At the r²SCAN level, a neutral O vacancy in Dy$_{2}$O$_{2}$S (P$\bar{3}$m1, No. 164) (in the oxygen-rich limit) shows a formation energy E$_{f}$ of 6.84 eV.